First-principles data

We ran DFT (r2SCAN) on the orthorhombic CuInPb2(010) surface in Cmcm, #63 and found that its adsorption energy of H by r2SCAN is 0.63 eV.
We ran hybrid DFT (HSE06) on tetragonal P2S6Th in P42/m, #84 and found that its formation energy is -0.97 eV per atom.
We ran r²SCAN+rVV10 on the orthorhombic In3SbSe3(111) surface in Pnma, #62 and found that its surface energy is 0.57 J/m².
We ran r²SCAN+rVV10 on hexagonal SeTl2 in P63/mmc, #194 and found that its volume is 32.6 Å³ per atom.
We ran learned potential, on a structure that it relaxed and DFT didn't on the (0001) surface of KTiW3Si8N16 in P-6m2 and found that its adsorption energy of O by a learned potential, on a structure that it relaxed and DFT didn't is 1.16 eV.
We ran DFT (r2SCAN) on the hexagonal N2TaTi(21-30) surface in P-6m2, #187 and found that its surface energy is 2.85 J/m².
We ran DFT (r2SCAN) on tetragonal CuGe3Nb4 in I4/mcm, #140 and found that its formation energy is -0.43 eV per atom.
When orthorhombic BaBi4O15Ti4 in Cmc21, #36 is calculated with hybrid DFT (HSE06), the calculated least direct gap is 4.11 eV. As measured, it has an optical gap of 3.2 eV (orthorhombic Aurivillius, direct, UV-vis absorption).
When the (001) surface of LaY2Si2Te in Pmmn is calculated with DFT (r2SCAN), the work function is 3.41 eV.
We ran DFT (r2SCAN) on Na3ReO5 in P3121 and found that its magnetic moment is 0.00 μB per atom.
When orthorhombic Bi2O7Sn2 in P212121, #19 is calculated with hybrid DFT (HSE06), the calculated least direct gap is 3.77 eV.
When CoPt3Cu2 in P4/mmm is calculated with DFT (r2SCAN), the shear modulus is 79 GPa and the Young's modulus is 211 GPa.
We ran DFT (r2SCAN) on orthorhombic MnNa3O4 in Pmn21, #31 and found that its formation energy is -1.87 eV per atom.
We ran hybrid DFT (HSE06) on trigonal AlCNSi in P3m1, #156 and found that its calculated band gap is 1.99 eV.
We ran DFT (r2SCAN) on trigonal BGeO5Pr in P31, #144 and found that its volume is 12.0 Å³ per atom.
When trigonal Br6SnV2 in P312, #149 is calculated with r²SCAN+rVV10, the volume is 28.7 Å³ per atom.